DFT results

Pd3In in Pm-3m by r2SCAN (remark: not checked against measurements) → squared free-carrier (Drude) plasma energy 29.5 eV²
a-In-Ga-O (cation ratio In:Ga = 1:1), O atom (bonded to 2 In and 2 Ga; to 1 In and 2 Ga without the defect; 2.53 Å from the defect) at interstitial H (charge -1; as H on metal; nearest metals In at 1.8 Å, Ga at 2.3 Å, Ga at 2.9 Å, In at 3.0 Å and Ga at 3.2 Å) by HSE06 on r2SCAN geometries (remark: such values missed their lab check; a learned potential made the glass; usually not the lowest form at this charge) → nuclear quadrupole coupling constant C_Q of ¹⁷O 2.61 MHz
reaction TiCpCl3* → TiCpCl2* + Cl* on Si-terminated C54-TiSi2(111) by rev-vdW-DF2 → Ti–Cl distance in the transition state, breaking bond 3.39 Å, absolute value of the transition-state imaginary frequency, frozen slab 80 1/cm, net Bader charge of the adsorbate at the transition state -0.73 e, ZPE correction to Ea,fwd -0.02 eV
amorphous HfO2 on amorphous SiO2 (model 2), O atom (bonded to 3 Hf at 1.95 to 2.25 Å; 4.6 Å into the amorphous HfO2 from the interface) in a stack by HSE06 ΔSCF (remark: atoms' shifts narrowly missed their lab check; one small model of the interface) → core-level shift (CLS) of O 1s from its mean binding energy at interior sites of the amorphous HfO₂ -0.31 eV